DFT results

Task: estimate the r2SCAN result for FeCu (P4/mmm).
Answer: magnetic polarization (J = μ_0M) from r2SCAN 1.44 T

Q: What does r2SCAN give for Fe$_{5}$B$_{2}$P (I4/mcm)?
A: The magnetic polarization (J = μ_0M) from r2SCAN is 1.66 T, the self-consistent anisotropy field B$_{a}$ at the r2SCAN level is 0.3 T, the theoretical limit of the maximum energy product (self-consistent r2SCAN) is 283 kJ/m³ and the magnetic hardness parameter κ (self-consistent r2SCAN) is 0.28.